Calculated properties

| crystal | symmetry | case | method | remark | result |
|---|---|---|---|---|---|
| Ir4YB4 | No. 86 | r2SCAN lattice parameters and atomic positions | r2SCAN + SOC + Boltzmann transport with a constant mean free path | the same calculation in r2SCAN missed its lab check; so anisotropic that a polycrystal's value can lie far from the mean | ordinary Hall coefficient for B ∥ a and ωcτ ≪ 1 at 295 K (RH < 0 for electrons) 4.81 ×10⁻¹⁰ m³/C; low-field ordinary RH (295 K, H ∥ c) 10.1 ×10⁻¹⁰ m³/C; 295 K ordinary Hall coeff. (low field, avg. over directions, − for electrons, + for holes) 6.58 ×10⁻¹⁰ m³/C |
| Cd2Sr | No. 74 | relaxed using the r2SCAN functional, a the shortest axis and c the longest | r2SCAN + SOC + Boltzmann transport with a constant relaxation time | the same calculation in r2SCAN missed its lab check on Hall coefficients for a constant mean free path | ordinary Hall coefficient for B ∥ a and ωcτ ≪ 1 at 295 K (RH < 0 for electrons) -2.61 ×10⁻¹⁰ m³/C; ordinary Hall coefficient for B ∥ b and ωcτ ≪ 1 at 295 K (RH < 0 for electrons) 7.80 ×10⁻¹⁰ m³/C; low-field ordinary RH (295 K, H ∥ c) 2.71 ×10⁻¹⁰ m³/C; 295 K ordinary Hall coeff. (low field, avg. over directions, − for electrons, + for holes) 2.63 ×10⁻¹⁰ m³/C |
| Zr3As2 | No. 62 | r²SCAN geometry, b < c < a setting | PBEsol + Boltzmann transport with a constant mean free path | the same calculation in r2SCAN missed its lab check; a component's sign depends on the scattering that is assumed | ordinary Hall coefficient for B ∥ a and ωcτ ≪ 1 at 295 K (RH < 0 for electrons) -0.461 ×10⁻¹⁰ m³/C; ordinary Hall coefficient for B ∥ b and ωcτ ≪ 1 at 295 K (RH < 0 for electrons) -14.7 ×10⁻¹⁰ m³/C; low-field ordinary RH (295 K, H ∥ c) 5.42 ×10⁻¹⁰ m³/C; 295 K ordinary Hall coeff. (low field, avg. over directions, − for electrons, + for holes) -3.25 ×10⁻¹⁰ m³/C |
| D011 NiAl3 | - | structure optimized with r2SCAN, axes chosen so that b > a > c | r2SCAN + Boltzmann transport with a constant relaxation time | this method missed its lab check on Hall coefficients for a constant mean free path; a component's sign depends on the scattering that is assumed | ordinary Hall coefficient for B ∥ a and ωcτ ≪ 1 at 295 K (RH < 0 for electrons) 4.04 ×10⁻¹⁰ m³/C; ordinary Hall coefficient for B ∥ b and ωcτ ≪ 1 at 295 K (RH < 0 for electrons) -2.63 ×10⁻¹⁰ m³/C; low-field ordinary RH (295 K, H ∥ c) 0.486 ×10⁻¹⁰ m³/C; 295 K ordinary Hall coeff. (low field, avg. over directions, − for electrons, + for holes) 0.634 ×10⁻¹⁰ m³/C |
| Pb2Ag5O6 | No. 162 | r2SCAN lattice parameters and atomic positions | HSE06 + Boltzmann transport with a constant relaxation time | the same calculation in r2SCAN missed its lab check on Hall coefficients for a constant mean free path | ordinary Hall coefficient for B ∥ a and ωcτ ≪ 1 at 295 K (RH < 0 for electrons) -7.39 ×10⁻¹⁰ m³/C; low-field ordinary RH (295 K, H ∥ c) -12.7 ×10⁻¹⁰ m³/C; 295 K ordinary Hall coeff. (low field, avg. over directions, − for electrons, + for holes) -9.14 ×10⁻¹⁰ m³/C |
| PdZr2H2 | No. 139 | r2SCAN lattice parameters and atomic positions | r2SCAN + SOC + Boltzmann transport with a constant mean free path | the same calculation in r2SCAN missed its lab check | ordinary Hall coefficient for B ∥ a and ωcτ ≪ 1 at 295 K (RH < 0 for electrons) -1.40 ×10⁻¹⁰ m³/C; low-field ordinary RH (295 K, H ∥ c) 0.200 ×10⁻¹⁰ m³/C; 295 K ordinary Hall coeff. (low field, avg. over directions, − for electrons, + for holes) -0.868 ×10⁻¹⁰ m³/C |
| CsCl-type RhY | - | r2SCAN lattice parameters and atomic positions | r2SCAN + SOC + Boltzmann transport with a constant mean free path | the same calculation in r2SCAN missed its lab check; the mean Hall coefficient's sign depends on the scattering that is assumed | ordinary Hall effect (OHE) coefficient at 295 K (weak field, negative for electrons) -0.083 ×10⁻¹⁰ m³/C |
| CuLuAs2 | No. 129 | r2SCAN lattice parameters and atomic positions | PBEsol + Boltzmann transport with a constant relaxation time | the same calculation in r2SCAN missed its lab check on Hall coefficients for a constant mean free path; the mean Hall coefficient's sign depends on the scattering that is assumed; so anisotropic that a polycrystal's value can lie far from the mean | ordinary Hall coefficient for B ∥ a and ωcτ ≪ 1 at 295 K (RH < 0 for electrons) -11.4 ×10⁻¹⁰ m³/C; low-field ordinary RH (295 K, H ∥ c) 0.055 ×10⁻¹⁰ m³/C; 295 K ordinary Hall coeff. (low field, avg. over directions, − for electrons, + for holes) -7.57 ×10⁻¹⁰ m³/C |
| Al2RhLi | No. 225 | r2SCAN lattice parameters and atomic positions | r2SCAN + SOC + Boltzmann transport with a constant relaxation time | the same calculation in r2SCAN missed its lab check on Hall coefficients for a constant mean free path | ordinary Hall effect (OHE) coefficient at 295 K (weak field, negative for electrons) 0.713 ×10⁻¹⁰ m³/C |
| KAu4Sn2 | I-4c2 | r2SCAN structure | HSE06 + Boltzmann transport with a constant relaxation time | the same calculation in r2SCAN missed its lab check on Hall coefficients for a constant mean free path | ordinary Hall coefficient for B ∥ a and ωcτ ≪ 1 at 295 K (RH < 0 for electrons) -2.98 ×10⁻¹⁰ m³/C; low-field ordinary RH (295 K, H ∥ c) 10.4 ×10⁻¹⁰ m³/C; 295 K ordinary Hall coeff. (low field, avg. over directions, − for electrons, + for holes) 1.48 ×10⁻¹⁰ m³/C |
| Cu4MgY | No. 216 | r2SCAN lattice parameters and atomic positions | PBEsol + Boltzmann transport with a constant relaxation time | the same calculation in r2SCAN missed its lab check on Hall coefficients for a constant mean free path | ordinary Hall effect (OHE) coefficient at 295 K (weak field, negative for electrons) -1.62 ×10⁻¹⁰ m³/C |
| cubic perovskite NbSrO3 | - | r2SCAN lattice parameters and atomic positions | r2SCAN + Boltzmann transport with a constant relaxation time | this method missed its lab check on Hall coefficients for a constant mean free path | ordinary Hall effect (OHE) coefficient at 295 K (weak field, negative for electrons) -3.03 ×10⁻¹⁰ m³/C |
| Ir5TiMg2B2 | No. 127 | r2SCAN lattice parameters and atomic positions | LAK + Boltzmann transport with a constant relaxation time | the same calculation in r2SCAN missed its lab check on Hall coefficients for a constant mean free path; the mean Hall coefficient's sign depends on the scattering that is assumed; so anisotropic that a polycrystal's value can lie far from the mean | ordinary Hall coefficient for B ∥ a and ωcτ ≪ 1 at 295 K (RH < 0 for electrons) 4.54 ×10⁻¹⁰ m³/C; low-field ordinary RH (295 K, H ∥ c) -12.2 ×10⁻¹⁰ m³/C; 295 K ordinary Hall coeff. (low field, avg. over directions, − for electrons, + for holes) -1.05 ×10⁻¹⁰ m³/C |
| Sr2LiGe3 | No. 69 | relaxed using the r2SCAN functional, a the shortest axis and c the longest | r2SCAN + Boltzmann transport with a constant relaxation time | this method missed its lab check on Hall coefficients for a constant mean free path; the mean Hall coefficient's sign depends on the scattering that is assumed; so anisotropic that a polycrystal's value can lie far from the mean | ordinary Hall coefficient for B ∥ a and ωcτ ≪ 1 at 295 K (RH < 0 for electrons) -3.96 ×10⁻¹⁰ m³/C; ordinary Hall coefficient for B ∥ b and ωcτ ≪ 1 at 295 K (RH < 0 for electrons) -19.3 ×10⁻¹⁰ m³/C; low-field ordinary RH (295 K, H ∥ c) 59.3 ×10⁻¹⁰ m³/C; 295 K ordinary Hall coeff. (low field, avg. over directions, − for electrons, + for holes) 12.0 ×10⁻¹⁰ m³/C |
| Hg2Mg | No. 139 | r2SCAN lattice parameters and atomic positions | r2SCAN + SOC + Boltzmann transport with a constant relaxation time | the same calculation in r2SCAN missed its lab check on Hall coefficients for a constant mean free path; a component's sign depends on the scattering that is assumed | ordinary Hall coefficient for B ∥ a and ωcτ ≪ 1 at 295 K (RH < 0 for electrons) -1.72 ×10⁻¹⁰ m³/C; low-field ordinary RH (295 K, H ∥ c) -2.85 ×10⁻¹⁰ m³/C; 295 K ordinary Hall coeff. (low field, avg. over directions, − for electrons, + for holes) -2.10 ×10⁻¹⁰ m³/C |
| LuB2C2 | P4/mbm | r2SCAN structure | HSE06 + Boltzmann transport with a constant relaxation time | the same calculation in r2SCAN missed its lab check on Hall coefficients for a constant mean free path | ordinary Hall coefficient for B ∥ a and ωcτ ≪ 1 at 295 K (RH < 0 for electrons) -2.29 ×10⁻¹⁰ m³/C; low-field ordinary RH (295 K, H ∥ c) -2.84 ×10⁻¹⁰ m³/C; 295 K ordinary Hall coeff. (low field, avg. over directions, − for electrons, + for holes) -2.47 ×10⁻¹⁰ m³/C |
| Ru8La3B6 | No. 69 | relaxed using the r2SCAN functional, a the shortest axis and c the longest | r2SCAN + Boltzmann transport with a constant mean free path | this method missed its lab check; a component's sign depends on the scattering that is assumed; the bands' parts of the mean Hall coefficient nearly cancel, so unequal scattering could change even its sign | ordinary Hall coefficient for B ∥ a and ωcτ ≪ 1 at 295 K (RH < 0 for electrons) -0.810 ×10⁻¹⁰ m³/C; ordinary Hall coefficient for B ∥ b and ωcτ ≪ 1 at 295 K (RH < 0 for electrons) 2.02 ×10⁻¹⁰ m³/C; low-field ordinary RH (295 K, H ∥ c) -0.708 ×10⁻¹⁰ m³/C; 295 K ordinary Hall coeff. (low field, avg. over directions, − for electrons, + for holes) 0.167 ×10⁻¹⁰ m³/C |
| L21 GaTiNi2 | - | r2SCAN lattice parameters and atomic positions | HSE06 + Boltzmann transport with a constant relaxation time | the same calculation in r2SCAN missed its lab check on Hall coefficients for a constant mean free path; the lattice has imaginary phonons at 295 K in one or more functionals; the mean Hall coefficient's sign depends on the scattering that is assumed | ordinary Hall effect (OHE) coefficient at 295 K (weak field, negative for electrons) 1.14 ×10⁻¹⁰ m³/C |
| MgCu2-type W2Zr | - | r2SCAN lattice parameters and atomic positions | PBEsol + Boltzmann transport with a constant relaxation time | the same calculation in r2SCAN missed its lab check on Hall coefficients for a constant mean free path; the mean Hall coefficient's sign depends on the scattering that is assumed | ordinary Hall effect (OHE) coefficient at 295 K (weak field, negative for electrons) 1.16 ×10⁻¹⁰ m³/C |
| NiLaSi | No. 109 | r2SCAN lattice parameters and atomic positions | r2SCAN + SOC + Boltzmann transport with a constant mean free path | the same calculation in r2SCAN missed its lab check; a component's sign depends on the scattering that is assumed | ordinary Hall coefficient for B ∥ a and ωcτ ≪ 1 at 295 K (RH < 0 for electrons) 3.46 ×10⁻¹⁰ m³/C; low-field ordinary RH (295 K, H ∥ c) -1.08 ×10⁻¹⁰ m³/C; 295 K ordinary Hall coeff. (low field, avg. over directions, − for electrons, + for holes) 1.95 ×10⁻¹⁰ m³/C |
| InAg2Mg | No. 225 | r2SCAN lattice parameters and atomic positions | r2SCAN + Boltzmann transport with a constant mean free path | this method missed its lab check; the lattice has imaginary phonons at 295 K in one or more functionals | ordinary Hall effect (OHE) coefficient at 295 K (weak field, negative for electrons) 2.35 ×10⁻¹⁰ m³/C |
| PtSrGe | No. 198 | r2SCAN lattice parameters and atomic positions | LAK + Boltzmann transport with a constant mean free path | the same calculation in r2SCAN missed its lab check | ordinary Hall effect (OHE) coefficient at 295 K (weak field, negative for electrons) 11.6 ×10⁻¹⁰ m³/C |
| Hg2Ca3 | No. 127 | r2SCAN lattice parameters and atomic positions | HSE06 + Boltzmann transport with a constant relaxation time | the same calculation in r2SCAN missed its lab check on Hall coefficients for a constant mean free path | ordinary Hall coefficient for B ∥ a and ωcτ ≪ 1 at 295 K (RH < 0 for electrons) -0.023 ×10⁻¹⁰ m³/C; low-field ordinary RH (295 K, H ∥ c) 5.02 ×10⁻¹⁰ m³/C; 295 K ordinary Hall coeff. (low field, avg. over directions, − for electrons, + for holes) 1.66 ×10⁻¹⁰ m³/C |
| In5IrLa | No. 123 | r2SCAN lattice parameters and atomic positions | PBEsol + Boltzmann transport with a constant mean free path | the same calculation in r2SCAN missed its lab check | ordinary Hall coefficient for B ∥ a and ωcτ ≪ 1 at 295 K (RH < 0 for electrons) 1.28 ×10⁻¹⁰ m³/C; low-field ordinary RH (295 K, H ∥ c) -4.96 ×10⁻¹⁰ m³/C; 295 K ordinary Hall coeff. (low field, avg. over directions, − for electrons, + for holes) -0.798 ×10⁻¹⁰ m³/C |
| Pd2As | No. 36 | crystal structure from r2SCAN, cell edges a, c, b in order of increasing length | r2SCAN + SOC + Boltzmann transport with a constant relaxation time | the same calculation in r2SCAN missed its lab check on Hall coefficients for a constant mean free path | ordinary Hall coefficient for B ∥ a and ωcτ ≪ 1 at 295 K (RH < 0 for electrons) -12.1 ×10⁻¹⁰ m³/C; ordinary Hall coefficient for B ∥ b and ωcτ ≪ 1 at 295 K (RH < 0 for electrons) 1.20 ×10⁻¹⁰ m³/C; low-field ordinary RH (295 K, H ∥ c) 1.74 ×10⁻¹⁰ m³/C; 295 K ordinary Hall coeff. (low field, avg. over directions, − for electrons, + for holes) -3.06 ×10⁻¹⁰ m³/C |
| Sn2NiLa | No. 63 | crystal structure from r2SCAN, cell edges a, c, b in order of increasing length | r2SCAN + Boltzmann transport with a constant relaxation time | this method missed its lab check on Hall coefficients for a constant mean free path | ordinary Hall coefficient for B ∥ a and ωcτ ≪ 1 at 295 K (RH < 0 for electrons) 8.08 ×10⁻¹⁰ m³/C; ordinary Hall coefficient for B ∥ b and ωcτ ≪ 1 at 295 K (RH < 0 for electrons) 0.830 ×10⁻¹⁰ m³/C; low-field ordinary RH (295 K, H ∥ c) 1.94 ×10⁻¹⁰ m³/C; 295 K ordinary Hall coeff. (low field, avg. over directions, − for electrons, + for holes) 3.62 ×10⁻¹⁰ m³/C |
| Pd2CaAs2 | No. 139 | r2SCAN lattice parameters and atomic positions | LAK + Boltzmann transport with a constant mean free path | the same calculation in r2SCAN missed its lab check | ordinary Hall coefficient for B ∥ a and ωcτ ≪ 1 at 295 K (RH < 0 for electrons) -0.453 ×10⁻¹⁰ m³/C; low-field ordinary RH (295 K, H ∥ c) -0.167 ×10⁻¹⁰ m³/C; 295 K ordinary Hall coeff. (low field, avg. over directions, − for electrons, + for holes) -0.357 ×10⁻¹⁰ m³/C |
| Rh3Y | No. 194 | r2SCAN lattice parameters and atomic positions | LAK + Boltzmann transport with a constant mean free path | the same calculation in r2SCAN missed its lab check | ordinary Hall coefficient for B ∥ a and ωcτ ≪ 1 at 295 K (RH < 0 for electrons) -1.02 ×10⁻¹⁰ m³/C; low-field ordinary RH (295 K, H ∥ c) 2.70 ×10⁻¹⁰ m³/C; 295 K ordinary Hall coeff. (low field, avg. over directions, − for electrons, + for holes) 0.216 ×10⁻¹⁰ m³/C |
| AlPtZr | No. 190 | r2SCAN lattice parameters and atomic positions | r2SCAN + Boltzmann transport with a constant relaxation time | this method missed its lab check on Hall coefficients for a constant mean free path; so anisotropic that a polycrystal's value can lie far from the mean | ordinary Hall coefficient for B ∥ a and ωcτ ≪ 1 at 295 K (RH < 0 for electrons) 0.247 ×10⁻¹⁰ m³/C; low-field ordinary RH (295 K, H ∥ c) 21.8 ×10⁻¹⁰ m³/C; 295 K ordinary Hall coeff. (low field, avg. over directions, − for electrons, + for holes) 7.44 ×10⁻¹⁰ m³/C |
| CuAu3 | Pm-3m | r2SCAN structure | HSE06 + Boltzmann transport with a constant relaxation time | the same calculation in r2SCAN missed its lab check on Hall coefficients for a constant mean free path | ordinary Hall effect (OHE) coefficient at 295 K (weak field, negative for electrons) -0.510 ×10⁻¹⁰ m³/C |
| NiCaGeH | No. 129 | r2SCAN lattice parameters and atomic positions | PBEsol + Boltzmann transport with a constant relaxation time | the same calculation in r2SCAN missed its lab check on Hall coefficients for a constant mean free path; so anisotropic that a polycrystal's value can lie far from the mean | ordinary Hall coefficient for B ∥ a and ωcτ ≪ 1 at 295 K (RH < 0 for electrons) 2.15 ×10⁻¹⁰ m³/C; low-field ordinary RH (295 K, H ∥ c) -0.869 ×10⁻¹⁰ m³/C; 295 K ordinary Hall coeff. (low field, avg. over directions, − for electrons, + for holes) 1.15 ×10⁻¹⁰ m³/C |
| covellite cupric sulfide | - | r2SCAN lattice parameters and atomic positions | r2SCAN + Boltzmann transport with a constant relaxation time | this method missed its lab check on Hall coefficients for a constant mean free path; so anisotropic that a polycrystal's value can lie far from the mean | ordinary Hall coefficient for B ∥ a and ωcτ ≪ 1 at 295 K (RH < 0 for electrons) 3.67 ×10⁻¹⁰ m³/C; low-field ordinary RH (295 K, H ∥ c) 6.60 ×10⁻¹⁰ m³/C; 295 K ordinary Hall coeff. (low field, avg. over directions, − for electrons, + for holes) 4.65 ×10⁻¹⁰ m³/C |